Calculated properties

Crystal, Symmetry, Theory, Remark, net magnetic moment μ [μB per atom]
La13CoPdBi10Te3, R3, r2SCAN meta-GGA, the magnetic order is undecided, 0.00
rhombohedral CuS (copper sulfide), R-3m, r²SCAN+rVV10, -, 0.00
Li5SbSe, I41md, r2SCAN meta-GGA, -, 0.00
trigonal Sc₆Zr₂S₉ (scandium zirconium sulfide), P-31m, r²SCAN+rVV10, -, 0.00
cubic SrMo₈O₂₄ (strontium molybdenum oxide), Pm-3, r2SCAN meta-GGA, -, 0.00
orthorhombic BaSr₃Pt₅ intermetallic, Cmcm, r2SCAN meta-GGA, -, 0.00
cubic RaO (radium oxide), Fm-3m, r2SCAN meta-GGA, -, 0.00
hexagonal ScMnInBi₃ intermetallic, P6₃mc, r²SCAN+rVV10, -, 0.67
monoclinic VCo₃Pd₂ intermetallic, C2/m, r2SCAN meta-GGA, the magnetic order is undecided, 0.00
trigonal HfZr₃Re₆Zn₂ intermetallic, P3m1, r2SCAN meta-GGA, the magnetic order is undecided, 0.02
hexagonal Y₂Sc₄Rh₃B₆ (yttrium scandium rhodium boride), P6/mmm, r2SCAN meta-GGA, -, 0.00
GaSiSbSe, R3m, r²SCAN+rVV10, -, 0.00
tetragonal ScMn₄Ga₈ intermetallic, I4/mmm, r2SCAN meta-GGA, the magnetic order is undecided, 0.78
monoclinic Fe₆H (iron hydride), C2/m, r2SCAN meta-GGA, -, 2.25
tetragonal VPd₅ intermetallic, P4/mmm, r2SCAN meta-GGA, -, 0.00
HfCuAg2, P4, r2SCAN meta-GGA, -, 0.01
tetragonal Cs₃FeI₅ (cesium iron iodide), I4/mcm, r²SCAN+U+rVV10, the magnetic order is undecided, 0.44
hexagonal Hg₃AsSe₄I, P6₃mc, r²SCAN+rVV10, -, 0.00
tetragonal Ba₂SrTi₂S₆ (barium strontium titanium sulfide), I4/mmm, HSE06 hybrid DFT, -, 0.00
monoclinic Cu₂ZnSnO₄ (copper zinc tin oxide), C2/c, r²SCAN+rVV10, -, 0.00
monoclinic Sc₂TaS₅ (scandium tantalum sulfide), P2/c, r²SCAN+rVV10, -, 0.00
tetragonal SrCa₂Fe₂O₅Cl₂, I4/mmm, r2SCAN meta-GGA, -, 0.00
AgCuO2, C2, r²SCAN+U, -, 0.00
monoclinic Ba₃LaCuAs₄ (barium lanthanum copper arsenide), P2₁/m, r2SCAN meta-GGA, -, 0.00